Simulation summary

tetragonal Pa2SnH4 in No. 140
functional: DFT-r2SCAN
calculated density: 10.74 g/cc
energy relative to competing phases: -41 meV atom⁻¹
cohesive energy: 4.05 eV per atom
DOS(EF): 0.67 per eV per atom

tetragonal ThPt3B in No. 99
functional: DFT-r2SCAN
magnetic moment per atom: 0.00 μB per atom

CaSb2O4 in P42/mbc
functional: DFT-r2SCAN
calculated density: 4.40 g/cc
cohesive energy: 4.62 eV per atom

orthorhombic GeSe
functional: derived from perturbation theory for the dielectric response (r2SCAN)
difference between the in-plane principal refractive indices: 0.049